Computed values

Formula	Symmetry	System	Theory	Result
Fe3Al2Si	P-3m1	In substituting for Si, 1 in 9	BEEF-vdW	density of states within about 0.4 eV of the Fermi level 0.747 states/eV per atom; spin polarisation near the Fermi level -38.11 %; net spin moment of the cell 11.43 μB; largest spin moment on one atom 1.103 μB
Nb<sub>3</sub>S<sub>4</sub>	P6<sub>3</sub>/m	-	BEEF-vdW	density of states within about 0.4 eV of the Fermi level 0.408 states/eV per atom